Computed values

Within r2SCAN+U, the strontium chromium titanium oxide Sr3CrTi2O9 (No. 12) is found to have a nearest neighbours (Cr–O) of 1.89 Å, a nearest neighbours (Ti–O) of 1.92 Å and a nearest neighbours (Sr–O) of 2.70 Å.
Within DFT (r2SCAN), ordered Cu3Ta0.5Nb0.5Se4 (No. 216) is found to have a nearest neighbours (Ta–Se) of 2.44 Å, a nearest neighbours (Cu–Se) of 2.45 Å and a nearest neighbours (Nb–Se) of 2.45 Å.
ClHMnO (No. 62) was studied in r2SCAN+U+rVV10, where its nearest neighbours (O–H) equals 0.97 Å, its nearest neighbours (Mn–O) equals 2.13 Å and its nearest neighbours (Mn–Cl) equals 2.54 Å.
Within DFT (r2SCAN), the lanthanum tantalum oxide La3TaO7 (No. 2) is found to have a nearest neighbours (Ta–O) of 1.98 Å and a nearest neighbours (La–O) of 2.32 Å.
the copper cobalt fluoride CuCo2F9 (No. 5) was studied in r2SCAN+U, where its nearest neighbours (Co–F) equals 1.83 Å and its nearest neighbours (Cu–F) equals 1.87 Å.
Tl3PO4 (P63) was studied in DFT (r2SCAN), where its nearest neighbours (P–O) equals 1.54 Å and its nearest neighbours (Tl–O) equals 2.52 Å.
GaAlP2S8 (P222) was studied in r2SCAN+rVV10, where its nearest neighbours (P–S) equals 2.06 Å, its nearest neighbours (Al–S) equals 2.25 Å and its nearest neighbours (Ga–S) equals 2.27 Å.
Sr6ScGa(BO3)6 (R-3) was studied in DFT (r2SCAN), where its nearest neighbours (B–O) equals 1.36 Å, its nearest neighbours (Ga–O) equals 1.98 Å, its nearest neighbours (Sc–O) equals 2.13 Å and its nearest neighbours (Sr–O) equals 2.53 Å.
LaMg2ZnP3 (P63/mmc) was studied in DFT (r2SCAN), where its nearest neighbours (Zn–P) equals 2.38 Å, its nearest neighbours (Mg–P) equals 2.53 Å and its nearest neighbours (La–P) equals 2.99 Å.
Within DFT (r2SCAN), the yttrium platinum nitride Y2PtN2 (No. 139) is found to have a nearest neighbours (Pt–N) of 2.10 Å and a nearest neighbours (Y–N) of 2.29 Å.
Within DFT (r2SCAN), BO9Tb3W (No. 173) is found to have a nearest neighbours (B–O) of 1.37 Å, a nearest neighbours (W–O) of 1.87 Å and a nearest neighbours (Tb–O) of 2.26 Å.
Within DFT (r2SCAN), Y2Si4CN6 (P21/c) is found to have a nearest neighbours (Si–N) of 1.72 Å, a nearest neighbours (Si–C) of 1.87 Å and a nearest neighbours (Y–N) of 2.33 Å.
titanium(III) oxide chloride (TiOCl) (No. 59) was studied in r2SCAN+U+rVV10, where its nearest neighbours (Ti–O) equals 1.96 Å and its nearest neighbours (Ti–Cl) equals 2.42 Å.
Within DFT (r2SCAN), FSSr (No. 64) is found to have a nearest neighbours (S–S) of 2.11 Å and a nearest neighbours (Sr–F) of 2.49 Å.
Within DFT (r2SCAN), Li14N6O3P2 (No. 147) is found to have a nearest neighbours (P–N) of 1.62 Å, a nearest neighbours (P–O) of 1.75 Å, a nearest neighbours (Li–N) of 1.96 Å and a nearest neighbours (Li–O) of 1.99 Å.
Within DFT (r2SCAN), the rubidium sodium titanium oxide RbNaTiO3 (No. 15) is found to have a nearest neighbours (Ti–O) of 1.76 Å, a nearest neighbours (Na–O) of 2.32 Å and a nearest neighbours (Rb–O) of 2.84 Å.
CaCsPS4 (No. 11) was studied in r2SCAN+rVV10, where its nearest neighbours (P–S) equals 2.04 Å, its nearest neighbours (Ca–S) equals 2.82 Å and its nearest neighbours (Cs–S) equals 3.44 Å.
ZnO (P63mc) was studied in DFT (r2SCAN), where its nearest neighbours (Zn–O) equals 1.97 Å.
the gadolinium bismuth oxide GdBiO3 (No. 148) was studied in DFT (r2SCAN), where its nearest neighbours (Bi–O) equals 2.22 Å and its nearest neighbours (Gd–O) equals 2.27 Å.
copper(II) metaarsenite (CuAs2O4) (No. 135) was studied in DFT (r2SCAN), where its nearest neighbours (As–O) equals 1.77 Å and its nearest neighbours (Cu–O) equals 1.93 Å.
Within r2SCAN+rVV10, NaI·2H2O (No. 2) is found to have a nearest neighbours (O–H) of 0.97 Å, a nearest neighbours (Na–O) of 2.34 Å and a nearest neighbours (H–I) of 2.57 Å.
Within r2SCAN+U, the titanium vanadium oxide Ti2VO4 (No. 43) is found to have a nearest neighbours (Ti–O) of 1.94 Å and a nearest neighbours (V–O) of 2.07 Å.
rubidium monouranate (Rb2UO4) (No. 139) was studied in DFT (r2SCAN), where its nearest neighbours (U–O) equals 1.93 Å and its nearest neighbours (Rb–O) equals 2.90 Å.
Cs2LiY(BH4)6 (Fm-3) was studied in DFT (r2SCAN), where its nearest neighbours (B–H) equals 1.21 Å, its nearest neighbours (Y–H) equals 2.29 Å, its nearest neighbours (Li–H) equals 2.35 Å and its nearest neighbours (Cs–H) equals 3.35 Å.
Hg2SnSiAs4 (I-4) was studied in r2SCAN+rVV10, where its nearest neighbours (Si–As) equals 2.37 Å, its nearest neighbours (Sn–As) equals 2.62 Å and its nearest neighbours (Hg–As) equals 2.63 Å.
Within DFT (r2SCAN), LiN2P (No. 122) is found to have a nearest neighbours (P–N) of 1.64 Å and a nearest neighbours (Li–N) of 2.09 Å.
Within DFT (r2SCAN), the gallium aluminum carbide GaAl2C (No. 194) is found to have a nearest neighbours (Al–C) of 2.04 Å and a nearest neighbours (Ga–Al) of 2.87 Å.
ordered Hg0.5Zn0.5Te (No. 31) was studied in r2SCAN+rVV10, where its nearest neighbours (Zn–Te) equals 2.62 Å and its nearest neighbours (Hg–Te) equals 2.81 Å.
Within DFT (r2SCAN), TlCuHfS3 (Cmcm) is found to have a nearest neighbours (Cu–S) of 2.28 Å, a nearest neighbours (Hf–S) of 2.57 Å and a nearest neighbours (Tl–S) of 3.20 Å.
the indium aluminum sulfide InAlS3 (No. 36) was studied in r2SCAN+rVV10, where its nearest neighbours (In–S) equals 2.39 Å and its nearest neighbours (Al–S) equals 2.40 Å.
KFeF3 (Cmmm) was studied in r2SCAN+U, where its nearest neighbours (Fe–F) equals 2.05 Å and its nearest neighbours (K–F) equals 2.84 Å.
GeSTh (No. 139) was studied in DFT (r2SCAN), where its nearest neighbours (Ge–Ge) equals 2.80 Å and its nearest neighbours (Th–S) equals 2.93 Å.